First-principles data

Task: estimate the r²SCAN result for Ca2PdCu2 (space group Immm, #71).
Answer: Bader partial charge averaged over Ca sites 1.33 e, Bader partial charge averaged over Pd sites -1.30 e and Bader partial charge averaged over Cu sites -0.68 e